Calculated properties

The [1-12] step on the (110) surface of Cu in Fm-3m (not reconstructed, height of one monolayer) was studied in LDA on rescaled PBEsol geometries (remark: the same calculation in r2SCAN+rVV10 missed its lab check; not converged with the slab's thickness or the k-mesh; sensitive to numerical error, as the lowest step costs so little), where its ratio of this step's formation energy per unit length to that of the step along [1-10] equals 11.59. Within G0W0@ωB97X-D3(BJ)//ωB97X-D3(BJ), gaseous NbO(OMe) (name: methoxooxoniobium) (remark: not checked against measurements) is found to have a negative of the energy of occupied level 13 relative to vacuum, counted from the highest, degenerate levels grouped of 30.4 eV. A Zn atom (bonded to 4 O at 1.96 to 2.06 Å) in amorphous In-Ga-Zn oxide (In:Ga:Zn = 2:1:3) (defect-free, quenched sample 3) was studied in HSE06 on r2SCAN geometries (remark: such values missed their lab check; a learned potential made the glass), where its ⁶⁷Zn C_Q equals -17.5 MHz. Within LAK on r2SCAN geometries, an In atom (neighbours O at 2.11, 2.15, 2.29, 2.34 and 2.60 Å; H at 1.94 Å; nearest metal Ga at 3.38 Å; 1.94 Å from the defect) at an O vacancy holding two H (charge 0; as two H on metals; the missing O was bonded to 4 In; nearest metals In at 2.1 Å, In at 2.2 Å, In at 2.4 Å, In at 2.6 Å and In at 3.8 Å) in amorphous mixed oxide of indium, gallium and zinc in the atomic proportions 3:1:1 (remark: such values missed their lab check, which had only other elements; a learned potential made the glass; the structure isn't a minimum in HSE06) is found to have a C_Q(¹¹⁵In) of -247 MHz and an asymmetry parameter of the nuclear quadrupole interaction of 0.78. Within RPBE on rescaled r2SCAN geometries, (10-10) cleavage with Si replacing Ta atoms at the fracture plane in TaN in P-6m2 (WC-type, Si at 2.95 atoms/nm² (1 per 4 primitive cells of the plane), neutral cell, cleavage between planes 1.70 Å apart, N outermost on one fracture face and Ta on the other) (remark: not checked against measurements; may be of another magnetic state) is found to have a W_sep(with Si) − W_sep(pure) per Si atom for rigid cleavage of -3.06 eV, a σ_max of the rigid traction–separation curve (estimated at the r²SCAN peak position) of 39.1 GPa and an estimated change in peak cohesive stress (σ_max − σ_max,pure)/σ_max,pure at the r2SCAN peak-traction opening of -29.4 %. Within LAK ΔSCF on r2SCAN geometries, a Ga atom (with a share of the trapped electrons; neighbours O at 1.84, 1.89 and 1.90 Å; nearest metal Ga at 2.50 Å; 1.58 Å from the defect) at an O vacancy with one H 2.2 Å away (charge -1; as H on metal; the missing O was bonded to 3 Ga; the metals nearest to the vacant site are Ga at 1.6 Å, Ga at 1.6 Å, Ga at 2.5 Å, Ga at 3.2 Å and Ga at 3.3 Å) in amorphous mixed oxide of indium, gallium and zinc in the atomic proportions 1:3:2 (remark: not checked against measurements; a learned potential made the glass; metals trap two of the electrons, and in HSE06 such forms are almost never as stable as charge +1; without the cell's charged background, about 0.2 eV higher per unit of positive charge) is found to have a Ga 2p chemical shift in binding energy, referenced to the average of all Ga sites in the defect-free film of -0.45 eV. Within RPBE on r2SCAN geometries, niobium interstitial in amorphous Ru46W28N26 (relaxed from the largest voids, site-averaged) (remark: the same calculation in r2SCAN missed its lab check; a learned potential made the glass; the glass settled further at some sites; an estimate, as the glass settled further at some sites; single hops understate the barrier to diffusion) is found to have an E_sol at the TS of the minimum-barrier hop (vs. bulk Nb) of 0.63 eV. Within r2SCAN ΔSCF on r2SCAN+rVV10 geometries, a surface O atom (bonded to H and 3 Hf; 3.5 Å below the adsorbate-free surface's top heavy atom) beside reacted HCOOH (split into CHO2 (on Hf) and H (on O)) on am-HfO2 with a surface F concentration of 6.7 at./nm² (at a coverage of 0.84/nm²) (remark: its lab check passed, but had no case like this; one small patch, and a learned potential made the glass; the surface is metastable, as it has a lower form; other products may be lower) is found to have an EB(O 1s) (adsorbate-free surface E_vac = 0, calibrated to one experimental line) of 537.92 eV, an O 1s relative binding energy (substrate line set to zero) of 2.29 eV, an O 1s CLS in the initial-state approximation, relative to the substrate peak of 1.34 eV and an O 1s XPS shift due to final-state effects, measured from the substrate's own peak of 0.95 eV. Within r2SCAN on r2SCAN+rVV10 geometries, a surface Ir atom (bonded to 9 Ir, and to C of the adsorbate; 1.1 Å below the adsorbate-free surface's top heavy atom) beside reacted Co(CO)3(NO) (split into C2CoNO3 (on Ir) and CO (on Ir and O)) on Ir(111), with a quarter layer of O in fcc hollows (2×2) (coverage 0.98 per nm²) (remark: other products may be lower) is found to have a ground-state q_Bader(Ir) of 0.05 e and a final-state Bader charge of Ir, including the core-hole charge of -0.10 e. The reaction Si-O + H2S → Si-SH + H-O of one molecule with one Si-O bond in p-OSG (SiCOH) with 2 CH3 per 3 Si (cell composition Si27C18O45H54) (scissile bond of 1.63 Å chosen to give a low-energy transition structure, attacked Si center bearing 3 O and 1 C, departing O 2-fold coordinated by Si with a bond angle of 144°) was studied in r2SCAN+rVV10 (remark: this method missed its lab check on reaction energies; the glass is a bond-switching model), where its ΔEr with respect to the isolated gas molecule and the empty glass host (exothermic if < 0) equals 0.33 eV. interstitial O near the interface of SiO2 on the polar faces of 4H-SiC (model 3) (2.8 Å into the amorphous SiO2 from interface 1, the Si face, (0001), of 4H-SiC against SiO2, bonded to 2 Si at charge 0, bonded to 2 Si at charge -2) was studied in HSE (remark: one site in one model; this method missed its lab check), where its Fermi level above the 4H-SiC VBM at which charge states -1 and -2 have equal formation energy equals 2.01 eV, its -1/-2 transition level below the CBM of 4H-SiC equals 1.13 eV, its (-1/-2) charge transition level above the VBM of amorphous SiO2 equals 4.61 eV and its thermodynamic transition level (-1/-2), energy below the conduction band minimum of amorphous SiO2 equals 2.86 eV. Within LAK on r2SCAN geometries, an O atom (bonded to 2 Ga and 1 Zn; 3.33 Å from the defect) at interstitial H (charge +1; as a hydroxyl; nearest metals Ga at 2.5 Å, Ga at 2.6 Å, Ga at 2.6 Å, Zn at 2.7 Å and In at 2.8 Å) in amorphous mixed oxide of indium, gallium and zinc in the atomic proportions 2:3:1 (remark: such values missed their lab check; a learned potential made the glass) is found to have a C_Q(¹⁷O) of 5.85 MHz.